Computed values

At the DFT (r2SCAN) level, an O atom (bonded to 2 In and 1 Ga; 3.34 Å from the defect) at an O vacancy holding one H (charge -1; as H on metal; the missing O was bonded to 3 In and 1 Ga; nearest metals Ga at 1.5 Å, Zn at 1.9 Å, Ga at 2.2 Å, Zn at 3.2 Å and Ga at 3.3 Å) in glassy InGaZnO₄ (remark: such values missed their lab check; a learned potential made the glass; metals trap two of the electrons, and in HSE06 such forms are almost never as stable as charge +1) shows a ¹⁷O QCC (C_Q) of 5.37 MHz and a η (EFG) of 0.52.

According to DFT (r2SCAN), an O atom (bonded to 4 Zn; 3.02 Å from the defect) at interstitial H (charge -1; as H on metal; nearest metals Zn at 1.7 Å, Zn at 1.8 Å, Zn at 2.6 Å, Zn at 3.3 Å and Zn at 3.3 Å) in amorphous Ga-Zn-O with Ga:Zn = 1:5 (remark: such values missed their lab check; a learned potential made the glass; usually not the lowest form at this charge) has a ¹⁷O QCC (C_Q) of 1.96 MHz and a η (EFG) of 0.71.

According to DFT (r2SCAN), an O atom (bonded to 3 In and 1 Zn; 3.88 Å from the defect) at an O vacancy holding one H (charge -1; as H on metal; the missing O was bonded to 2 In and 1 Ga; nearest metals Ga at 1.8 Å, In at 2.2 Å, In at 2.4 Å, Ga at 3.4 Å and Zn at 3.5 Å) in amorphous phase of In-Ga-Zn-O with 3:1:2 cation stoichiometry (remark: such values missed their lab check; a learned potential made the glass; it may ionize in a larger cell; metals trap two of the electrons, and in HSE06 such forms are almost never as stable as charge +1) has a ¹⁷O QCC (C_Q) of -1.45 MHz and a η (EFG) of 0.50.

According to HSE06 on r2SCAN geometries, an O atom (bonded to 3 Ga; 3.81 Å from the defect) at an O vacancy holding two H (charge +2; as one H on metal and a hydroxyl; the missing O was bonded to 1 In and 3 Ga; nearest metals Ga at 1.9 Å, Ga at 2.2 Å, Ga at 2.3 Å, In at 2.5 Å and Ga at 3.6 Å) in amorphous In-Ga-O with In:Ga = 1:5 (remark: such values missed their lab check; a learned potential made the glass) has a ¹⁷O QCC (C_Q) of 5.50 MHz.

According to DFT (r2SCAN), an O atom (bonded to 1 In and 2 Ga; 3.08 Å from the defect) at an O vacancy (charge 0; the missing O was bonded to 2 In and 1 Ga; nearest metals In at 1.6 Å, In at 1.8 Å, Ga at 2.2 Å, Ga at 3.6 Å and Ga at 3.7 Å) in amorphous In-Ga-O with In:Ga = 1:1 (remark: such values missed their lab check; a learned potential made the glass) has a ¹⁷O QCC (C_Q) of 6.38 MHz and a η (EFG) of 0.22.

At the DFT (r2SCAN) level, an O atom (bonded to 2 In, 1 Ga and 1 Zn at 1.97 to 2.21 Å) in amorphous phase of In-Ga-Zn-O with 2:2:1 cation stoichiometry (defect-free, quenched sample 3) (remark: such values missed their lab check; a learned potential made the glass) shows a ¹⁷O QCC (C_Q) of 1.79 MHz and a η (EFG) of 0.57.

At the LAK on r2SCAN geometries level, an O atom (bonded to 4 In at 2.13 to 2.38 Å) in amorphous In-Ga-Zn oxide (In:Ga:Zn = 10:1:1) (defect-free, quenched sample 2) (remark: such values missed their lab check; a learned potential made the glass) shows a ¹⁷O QCC (C_Q) of -2.49 MHz.

According to DFT (r2SCAN), an O atom (bonded to 4 In at 2.12 to 2.57 Å) in amorphous In-Zn-O with In:Zn = 1:1 (defect-free, quenched sample 2) (remark: such values missed their lab check; a learned potential made the glass) has a ¹⁷O QCC (C_Q) of 2.74 MHz and a η (EFG) of 0.73.

At the HSE06 on r2SCAN geometries level, an O atom (bonded to 4 In at 2.09 to 2.25 Å) in glassy In₂O₃ (defect-free, quenched sample 4) (remark: such values missed their lab check; a learned potential made the glass) shows a ¹⁷O QCC (C_Q) of -2.74 MHz.

At the LAK on r2SCAN geometries level, an O atom (bonded to 1 In, 1 Ga and 1 Zn; 3.30 Å from the defect) at interstitial H (charge +1; as a hydroxyl; nearest metals Ga at 2.4 Å, Zn at 2.7 Å, Zn at 2.8 Å, Zn at 2.9 Å and Ga at 3.0 Å) in amorphous phase of In-Ga-Zn-O with 3:1:1 cation stoichiometry (remark: such values missed their lab check; a learned potential made the glass) shows a ¹⁷O QCC (C_Q) of 5.14 MHz.

At the HSE06 on r2SCAN geometries level, an O atom (bonded to 4 Zn; 3.12 Å from the defect) at interstitial H (charge -1; as H on metal; nearest metals Zn at 1.7 Å, Zn at 1.7 Å, Zn at 2.6 Å, Ga at 2.6 Å and Zn at 3.4 Å) in amorphous Ga-Zn oxide (Ga:Zn = 1:2) (remark: such values missed their lab check; a learned potential made the glass; usually not the lowest form at this charge) shows a ¹⁷O QCC (C_Q) of -1.94 MHz.

According to r2SCAN with semicore states, an O atom (bonded to 3 Ga at 1.85 to 1.93 Å) in amorphous In-Ga-Zn oxide (In:Ga:Zn = 2:3:1) (defect-free, quenched sample 2) (remark: such values missed their lab check; a learned potential made the glass) has a ¹⁷O QCC (C_Q) of 4.78 MHz.

According to DFT (r2SCAN), an O atom (neighbours In at 2.06 Å (which has 5 O), Zn at 2.07 Å (4 O), In at 2.13 Å (5 O), In at 2.30 Å (6 O); 2.76 Å from the defect) at interstitial H (charge -1; as H on metal; nearest metals Zn at 1.7 Å, Zn at 1.8 Å, In at 2.4 Å, In at 3.2 Å and Ga at 3.2 Å) in amorphous phase of In-Ga-Zn-O with 4:2:3 cation stoichiometry (remark: such values missed their lab check; a learned potential made the glass; usually not the lowest form at this charge; includes a lasting rearrangement of the glass; the sign means little, as η is near 1) has a ¹⁷O QCC (C_Q) of 2.10 MHz and a η (EFG) of 0.89.

At the HSE06 on r2SCAN geometries level, an O atom (of a hydroxyl; neighbours Zn at 2.14 Å (which has 5 O), In at 2.18 Å (6 O), In at 2.37 Å (6 O); H at 0.967 Å; 0.97 Å from the defect) at interstitial H (charge +1; as a hydroxyl; nearest metals Zn at 2.5 Å, Zn at 2.6 Å, In at 2.7 Å, In at 2.8 Å and Ga at 2.9 Å) in amorphous In-Ga-Zn oxide (In:Ga:Zn = 1:1:2) (remark: such values missed their lab check; a learned potential made the glass; includes a lasting rearrangement of the glass) shows a ¹⁷O QCC (C_Q) of -6.74 MHz and a η (EFG) of 0.45.

According to LAK on r2SCAN geometries, an O atom (bonded to 2 In, 1 Ga and 1 Zn at 1.88 to 2.33 Å) in amorphous phase of In-Ga-Zn-O with 5:1:6 cation stoichiometry (defect-free, quenched sample 3) (remark: such values missed their lab check; a learned potential made the glass) has a ¹⁷O QCC (C_Q) of -2.89 MHz.

At the DFT (r2SCAN) level, an O atom (bonded to 3 In; 3.08 Å from the defect) at interstitial H (charge -1; as H on metal; nearest metals In at 1.9 Å, In at 2.3 Å, Zn at 2.6 Å, Zn at 2.9 Å and In at 3.2 Å) in amorphous In-Zn-O with In:Zn = 5:1 (remark: such values missed their lab check; a learned potential made the glass; usually not the lowest form at this charge) shows a ¹⁷O QCC (C_Q) of 4.62 MHz and a η (EFG) of 0.68.

At the HSE06 on r2SCAN geometries level, an O atom (bonded to 2 In and 1 Ga; to 2 In, 1 Ga and 1 Zn without the defect; 2.34 Å from the defect) at an O vacancy holding one H (charge -1; as H on metal; the missing O was bonded to 2 In, 1 Ga and 1 Zn; nearest metals Zn at 1.9 Å, In at 2.0 Å, In at 2.5 Å, Ga at 2.6 Å and Zn at 3.2 Å) in amorphous phase of In-Ga-Zn-O with 2:1:2 cation stoichiometry (remark: such values missed their lab check; a learned potential made the glass; metals trap two of the electrons, and in HSE06 such forms are almost never as stable as charge +1) shows a ¹⁷O QCC (C_Q) of 4.68 MHz.

At the DFT (r2SCAN) level, an O atom (bonded to 3 In; 3.24 Å from the defect) at an O vacancy holding two H (charge 0; as two H on metals; the missing O was bonded to 4 In; nearest metals In at 2.2 Å, In at 2.2 Å, In at 2.2 Å, In at 2.3 Å and In at 3.7 Å) in amorphous phase of In-Ga-Zn-O with 4:1:1 cation stoichiometry (remark: such values missed their lab check; a learned potential made the glass; includes a lasting rearrangement of the glass) shows a ¹⁷O QCC (C_Q) of 5.99 MHz and a η (EFG) of 0.27.

At the HSE06 on r2SCAN geometries level, an O atom (bonded to 1 In and 3 Zn; 3.72 Å from the defect) at an O vacancy (charge 0; the missing O was bonded to 3 In and 1 Zn; nearest metals In at 1.2 Å, Zn at 2.1 Å, In at 2.3 Å, In at 3.1 Å and In at 3.2 Å) in amorphous In-Zn-O with In:Zn = 1:2 (remark: such values missed their lab check; a learned potential made the glass; the structure isn't a minimum in HSE06; the sign means little, as η is near 1) shows a ¹⁷O QCC (C_Q) of -1.90 MHz.

At the LAK on r2SCAN geometries level, an O atom (bonded to 4 Zn; to 5 Zn without the defect; 2.49 Å from the defect) at an O vacancy (charge +2; the missing O was bonded to 4 Zn; nearest metals Zn at 2.1 Å, Zn at 2.5 Å, Zn at 2.6 Å, Zn at 2.7 Å and Zn at 3.7 Å) in amorphous In-Zn-O with In:Zn = 1:5 (remark: such values missed their lab check; a learned potential made the glass; includes a lasting rearrangement of the glass) shows a ¹⁷O QCC (C_Q) of 5.46 MHz.

At the DFT (r2SCAN) level, an O atom (bonded to 3 In and 1 Zn; 3.75 Å from the defect) at interstitial H (charge -1; as a hydroxyl; nearest metals Ga at 2.5 Å, In at 2.5 Å, In at 2.6 Å, In at 2.7 Å and Zn at 2.8 Å) in amorphous In-Ga-Zn oxide (In:Ga:Zn = 1:1:4) (remark: such values missed their lab check; a learned potential made the glass; it may ionize in a larger cell; metals trap two of the electrons, and in HSE06 such forms are almost never as stable as charge +1; includes a lasting rearrangement of the glass) shows a ¹⁷O QCC (C_Q) of -2.00 MHz and a η (EFG) of 0.74.

At the DFT (r2SCAN) level, an O atom (bonded to 3 Ga; 3.90 Å from the defect) at an O vacancy (charge +2; the missing O was bonded to 3 Ga; nearest metals Ga at 2.3 Å, Ga at 2.4 Å, Ga at 2.7 Å, Ga at 3.0 Å and Ga at 3.3 Å) in glassy Ga₂O₃ (remark: such values missed their lab check; a learned potential made the glass) shows a ¹⁷O QCC (C_Q) of -5.73 MHz and a η (EFG) of 0.44.

At the LAK on r2SCAN geometries level, an O atom (bonded to 4 In; 3.81 Å from the defect) at interstitial H (charge +1; as a hydroxyl; nearest metals In at 2.6 Å, In at 2.7 Å, In at 2.8 Å, Ga at 2.9 Å and In at 3.5 Å) in amorphous In-Ga oxide (In:Ga = 3:1) (remark: such values missed their lab check; a learned potential made the glass) shows a ¹⁷O QCC (C_Q) of 1.99 MHz.

According to DFT (r2SCAN), an O atom (bonded to 1 Ga and 2 Zn at 1.85 to 1.94 Å) in amorphous phase of In-Ga-Zn-O with 1:3:2 cation stoichiometry (defect-free, quenched sample 3) (remark: such values missed their lab check; a learned potential made the glass) has a ¹⁷O QCC (C_Q) of 5.03 MHz and a η (EFG) of 0.38.

According to LAK on r2SCAN geometries, an O atom (bonded to 1 In, 1 Ga and 1 Zn; 2.92 Å from the defect) at an O vacancy holding one H (charge -1; as H on metal; the missing O was bonded to 2 In and 2 Zn; nearest metals Zn at 1.5 Å, Zn at 2.1 Å, In at 2.5 Å, In at 2.5 Å and In at 2.9 Å) in amorphous phase of In-Ga-Zn-O with 2:1:1 cation stoichiometry (remark: such values missed their lab check; a learned potential made the glass; it may ionize in a larger cell; metals trap two of the electrons, and in HSE06 such forms are almost never as stable as charge +1; includes a lasting rearrangement of the glass) has a ¹⁷O QCC (C_Q) of 4.16 MHz.

At the HSE06 on r2SCAN geometries level, an O atom (bonded to 1 In and 3 Zn; 3.09 Å from the defect) at interstitial H (charge -1; as H on metal; nearest metals Zn at 1.7 Å, Zn at 1.7 Å, Zn at 2.6 Å, Zn at 2.6 Å and Zn at 2.7 Å) in amorphous In-Zn-O with In:Zn = 1:3 (remark: such values missed their lab check; a learned potential made the glass; usually not the lowest form at this charge) shows a ¹⁷O QCC (C_Q) of -1.89 MHz.

At the DFT (r2SCAN) level, an O atom (bonded to 2 Ga and 1 Zn at 1.85 to 1.99 Å) in amorphous Ga-Zn-O with Ga:Zn = 2:1 (defect-free, quenched sample 2) (remark: such values missed their lab check; a learned potential made the glass) shows a ¹⁷O QCC (C_Q) of 5.41 MHz and a η (EFG) of 0.43.

At the HSE06 on r2SCAN geometries level, an O atom (bonded to 3 In and 1 Zn; 2.96 Å from the defect) (the lower in coupling of 2 such) at an O vacancy holding one H (charge -1; as H on metal; the missing O was bonded to 1 Ga and 2 Zn; nearest metals In at 1.6 Å, In at 1.8 Å, Zn at 1.9 Å, Zn at 3.5 Å and In at 3.6 Å) in amorphous phase of In-Ga-Zn-O with 5:1:3 cation stoichiometry (remark: such values missed their lab check; a learned potential made the glass; it may ionize in a larger cell; metals trap two of the electrons, and in HSE06 such forms are almost never as stable as charge +1) shows a ¹⁷O QCC (C_Q) of 0.82 MHz.